First-principles data

When WTiO4 in Cmmm (at 6 GPa) is calculated with DFT-PBEsol, the lattice parameter a is 6.577 Å, the lattice parameter b is 6.796 Å, the unit-cell parameter c is 2.813 Å, the calculated density is 7.809 g/cm³, the average nearest-neighbour interatomic distance is 1.951 Å and the shortest W–neighbor distance in the first coordination shell is 1.939 Å.
We ran DFT-PBEsol on trigonal H6 K1 Lu1 Zn1 in P3m1 and found that its lattice parameter a is 4.989 Å, its calculated density is 5.323 g/cm³ and its average nearest-neighbour interatomic distance is 1.896 Å.
We ran DFT-PBEsol on monoclinic Al3 As1 In5 P7 in Cm ((001) in-plane biaxial strain of -1.5%) and found that its lattice parameter a is 7.998 Å, its lattice parameter b is 8.010 Å, its unit-cell parameter c is 12.34 Å, its calculated density is 4.204 g/cm³, its average nearest-neighbour interatomic distance is 2.441 Å and its shortest In–neighbor distance in the first coordination shell is 2.516 Å.
When CaF2-type PtAl2 is calculated with DFT-PBEsol, the lattice parameter a is 5.905 Å, the calculated density is 8.036 g/cm³ and the average nearest-neighbour interatomic distance is 2.557 Å. When PtAl2 (Fm-3m) is measured, a = 5.922 Å (cubic) and the density is 7.963 g/cm³ (X-ray).
When wurtzite MgTe in P63mc (+0.8% uniaxial strain along [0001]) is calculated with DFT-PBE, the lattice parameter a is 4.597 Å, the unit-cell parameter c is 7.561 Å, the calculated density is 3.646 g/cm³, the average nearest-neighbour interatomic distance is 2.819 Å, the shortest Te–neighbor distance in the first coordination shell is 2.819 Å and the longest Te bond length in the first coordination shell is 2.831 Å. In the lab, unstrained MgTe (wurtzite, P63mc) shows a = 4.52, c = 7.33 Å and a density of 3.85 g/cm³.
When hexagonal S2 Se2 V1 W1 in P-6m2 is calculated with PBE+D3(BJ), the lattice parameter a is 3.217 Å, the unit-cell parameter c is 12.10 Å, the calculated density is 6.996 g/cm³ and the average nearest-neighbour interatomic distance is 2.443 Å.
We ran PBE+U on CsMnSnF7 in Cmcm and found that its lattice parameter a is 6.672 Å, its lattice parameter b is 11.50 Å and its unit-cell parameter c is 8.465 Å.
When hexagonal Co6 Mo1 Ti1 in P-6m2 is calculated with DFT-PBEsol, the lattice parameter a is 5.013 Å, the unit-cell parameter c is 4.035 Å, the calculated density is 9.405 g/cm³ and the average nearest-neighbour interatomic distance is 2.435 Å.